Calculated properties

compound & space group & system & method & work function [eV] \\
\hline
Al$_{9}$Mn$_{3}$Si(10-11) surface & No. 194 & top layer 2 Al, then Al & r2SCAN & 4.42 \\
Ga$_{3}$Ti$_{4}$Zn(102) surface & No. 69 & top layer Ga3Ti4Zn, then Ga3Ti4Zn & r2SCAN & 4.15 \\
Zr5Sn3P & P63/mcm & (10-11) surface, ending in Zr2P over ZrSn & r2SCAN & 3.74 \\
Ge$_{2}$STe$_{2}$(010) surface & No. 36 & top layer Te, then Ge & r²SCAN+rVV10 & 4.62 \\
orthorhombic nickel germanide(101) surface & No. 62 & top layer Ge, then Ge and 2 Ni & r2SCAN & 4.94 \\
Bi$_{6}$CaLa(100) surface & No. 123 & top layer 4 Bi, then CaLaBi$_{2}$ & r²SCAN+rVV10 & 4.43 \\
AgAl$_{3}$Ca$_{3}$Ge$_{2}$(10-10) surface & No. 189 & top layer Ca, then Ge & r2SCAN & 2.92 \\
Al$_{2}$CaGa$_{2}$(101) surface & No. 139 & top layer Al, then Ga & r2SCAN & 4.47 \\